Simulation summary

r2SCAN on HSE06 geometries predicts that a germanium–hafnium defect pair (Ge(Al)–Hf(Al)) in wurtzite aluminium nitride (charge +1, spin 1/2, about C1 symmetry, nucleus: N with 3 Al at 1.89 to 1.92 Å and 1 Ge at 1.91 Å, 1.91 Å from the atom with the most spin) (remark: this charge is never the stable one) has a ¹⁴N quadrupole coupling constant e²qQ/h of 1.77 MHz and a Voronoi spin population of the atom of 0.107 electrons.